DFT results

## HfCo7 (space group P4/mmm)
r2SCAN meta-GGA results
formation energy per atom: 0.0 eV/atom

## ReTcO6 (space group Fm-3m)
r2SCAN meta-GGA results
formation energy per atom: -1.6 eV/atom

## cubic Fe2TaSi (iron tantalum silicide) (space group Fm-3m, #225)
r2SCAN meta-GGA results
formation energy per atom: -0.3 eV/atom

## Ti2Fe4GaAs (space group P4/mmm)
r2SCAN meta-GGA results
formation energy per atom: -0.2 eV/atom